compound; case; method; remark; activation barrier with respect to the separately adsorbed reactants [eV]
reaction Ru(C6H6)(chd)* + O* → Ru(chd)* + cyclo[CH(O)CHCHCHCHCH]* on Ru(10-11); chd: 1,3-cyclohexadiene; rev-vdW-DF2; "this method missed its lab check; only an estimate, as no saddle converged"; 1.07